When the (110) surface of HfIrCoIn [F-43m] (9.0 Å film) is calculated with LDA, the DOS within ~0.2 eV of EF is 0.636 states/eV per atom and the maximum spin magnetic moment on a single atom is 0.000 μB.
When a (101)-oriented tetragonal V₄Pt₅Au surface [No. 123] (10.7 Å film) is calculated with r²SCAN (remark: doubtful), the DOS within ~0.2 eV of EF is 0.743 states/eV per atom, the spin polarisation in the vicinity of the Fermi level is 9.85 % and the maximum spin magnetic moment on a single atom is 1.960 μB.
When a (10-10)-oriented hexagonal Sc₃FeGa₃Sn₂ surface [No. 189] (18.0 Å film) is calculated with r²SCAN, the DOS within ~0.2 eV of EF is 0.384 states/eV per atom.
When a sheet of orthorhombic YCuMnTe₃ [No. 63] (1 layer) is calculated with r2SCAN+rVV10, the DOS within ~0.2 eV of EF is 0.060 states/eV per atom, the spin polarisation in the vicinity of the Fermi level is 15.20 % and the maximum spin magnetic moment on a single atom is 4.299 μB.